Calculated properties

Q: What does PW6B95-D3(BJ)//ωB97X-D3(BJ) give for gas-phase abstraction from Ga(C2H5)3 by atomic bromine to form Ga(CH3CH)(C2H5)2 and HBr?
A: The ΔH_rxn at 298 K is 25.2 kJ mol⁻¹.

Q: What does ωB97M-V//ωB97X-D3(BJ) give for the protolysis MoO2F2 + (CH3)2NNH2 → MoO2(CH3N(CH3)NH)F + HF (gas phase) (remark: this method missed its lab check on transition metals' reaction enthalpies)?
A: The ΔH_rxn at 298 K is 5.5 kJ mol⁻¹, the Gibbs free energy of reaction at 100 °C and 1 bar is 19.3 kJ mol⁻¹, the Gibbs free energy of reaction at 200 °C and 1 bar is 22.8 kJ mol⁻¹, the Gibbs free energy of reaction at 300 °C and 1 bar is 26.1 kJ mol⁻¹ and the Gibbs free energy of reaction at 400 °C and 1 bar is 29.2 kJ mol⁻¹.

Q: What does PW6B95-D3(BJ)//ωB97X-D3(BJ) give for the gas-phase silylation reaction Al(CH3)2Cl + Si2Cl6 → Al(SiCl3)(CH3)2 + SiCl4 (remark: not checked against measurements)?
A: The ΔH_rxn at 298 K is 67.5 kJ mol⁻¹.

Q: What does PBE0-D3(BJ)//ωB97X-D3(BJ) give for the gas-phase insertion SiH2I2 + SiF2 → SiH2ISiF2I?
A: The ΔH_rxn at 298 K is -146.2 kJ mol⁻¹.

Task: estimate the PW6B95-D3(BJ)//ωB97X-D3(BJ) result for the gas-phase protolysis Rh(NH2)3F3 + NH3 → Rh(NH2)4F2 + HF (remark: the same calculation in ωB97M-V missed its lab check on transition metals' reaction enthalpies; spin-contaminated).
Answer: ΔH_rxn at 298 K -10.6 kJ mol⁻¹

Q: What does PW6B95-D3(BJ)//ωB97X-D3(BJ) give for the gas-phase protolysis Ti(NH2)CpCl2 + NH3 → Ti(NH2)2CpCl + HCl (remark: the same calculation in ωB97M-V missed its lab check on transition metals' reaction enthalpies)?
A: The ΔH_rxn at 298 K is 95.8 kJ mol⁻¹.

Task: estimate the CCSD(T)//ωB97X-D3(BJ) result for the gas-phase ligand exchange SiH2(CH3)2 + SiH4 → SiH3CH3 + SiH3CH3 (remark: not checked against measurements).
Answer: ΔH_rxn at 298 K 2.7 kJ mol⁻¹

Q: What does PBE0-D3(BJ)//ωB97X-D3(BJ) give for the gas-phase ligand exchange Al(CH3CH(CH3)O)(CH3)2 + Ga(CH3)3 → Al(CH3)3 + Ga(CH3CH(CH3)O)(CH3)2 (remark: not checked against measurements)?
A: The ΔH_rxn at 298 K is 55.2 kJ mol⁻¹.

Q: What does PW6B95-D3(BJ)//ωB97X-D3(BJ) give for the gas-phase protolysis PtF6 + N2H4 → Pt(NH2NH)F5 + HF (remark: the same calculation in ωB97M-V missed its lab check on transition metals' reaction enthalpies; a species has a lower, rearranged form; strong spin-orbit coupling is left out)?
A: The ΔH_rxn at 298 K is -331.1 kJ mol⁻¹.

Task: estimate the PBE0-D3(BJ)//ωB97X-D3(BJ) result for the gas-phase reaction of Ir(CH2CHCH2)(CO)3 with NH3 giving the oxidative-addition product IrH(CH2CHCH2)(NH2)(CO)3 (remark: the same calculation in ωB97M-V missed its lab check on transition metals' reaction enthalpies).
Answer: ΔH_rxn at 298 K 90.7 kJ mol⁻¹

Q: What does r2SCAN-D4//ωB97X-D3(BJ) give for the gas-phase conversion of Al(C2H5)3 to Al(C2H5)2(CH3S) via protonolysis by CH3SH with release of C2H6?
A: The ΔH_rxn at 298 K is -127.2 kJ mol⁻¹.

Q: What does r2SCAN-D4//ωB97X-D3(BJ) give for the gas-phase addition Mo((CH3)3CN)2Cl2 + NH3 → Mo((CH3)3CNH)((CH3)3CN)(NH2)Cl2 (remark: not checked against measurements)?
A: The ΔH_rxn at 298 K is -27.6 kJ mol⁻¹.

Task: estimate the PBE0-D3(BJ)//ωB97X-D3(BJ) result for the vapor-phase conversion of ReCl5 and AlH(CH3)2 into ReHCl4 and Al(CH3)2Cl by exchange of ligands (remark: not checked against measurements; strong spin-orbit coupling is left out).
Answer: ΔH_rxn at 298 K -109.5 kJ mol⁻¹

Q: What does PW6B95-D3(BJ)//ωB97X-D3(BJ) give for the gas-phase ligand exchange Ta(CH3)4Cl + Al(CH3)3 → Ta(CH3)5 + Al(CH3)2Cl (remark: not checked against measurements)?
A: The ΔH_rxn at 298 K is 15.5 kJ mol⁻¹.

Task: estimate the ωB97M-V//ωB97X-D3(BJ) result for the vapor-phase conversion of GeH2Cl2 and SiH4 into GeH3Cl and SiH3Cl by exchange of ligands (remark: not checked against measurements).
Answer: ΔH_rxn at 298 K -17.5 kJ mol⁻¹, Gibbs free energy of reaction at 100 °C and 1 bar -21.0 kJ mol⁻¹, Gibbs free energy of reaction at 200 °C and 1 bar -22.0 kJ mol⁻¹, Gibbs free energy of reaction at 300 °C and 1 bar -22.9 kJ mol⁻¹ and Gibbs free energy of reaction at 400 °C and 1 bar -23.8 kJ mol⁻¹

Q: What does ωB97M-V//ωB97X-D3(BJ) give for the gas-phase protolysis MoCp2Cl2 + HCOOH → Mo(HCOO)Cp2Cl + HCl (remark: this method missed its lab check on transition metals' reaction enthalpies)?
A: The ΔH_rxn at 298 K is 21.7 kJ mol⁻¹, the Gibbs free energy of reaction at 100 °C and 1 bar is 34.3 kJ mol⁻¹, the Gibbs free energy of reaction at 200 °C and 1 bar is 37.7 kJ mol⁻¹, the Gibbs free energy of reaction at 300 °C and 1 bar is 40.9 kJ mol⁻¹ and the Gibbs free energy of reaction at 400 °C and 1 bar is 44.1 kJ mol⁻¹.